Simulation summary

When CaPd5 (space group P6/mmm) is calculated with r²SCAN, the unscreened plasma frequency is 5.0 eV, the root mean square electron velocity on the Fermi surface is 0.45 ×10⁶ m/s, the total density of states at E_F (spin up + spin down) is 0.87 per eV per atom, the λ is 0.44, the transport e-ph coupling strength (λ_tr) is 0.46 and the phonon energy at which the cumulative transport electron-phonon coupling reaches half its total is 10 meV.

When NdCoSi2 (space group Cmcm) is calculated with r²SCAN, the plasma frequency along the a axis is 4.7 eV, the b-axis plasma energy is 2.7 eV and the c-axis plasma frequency is 5.4 eV.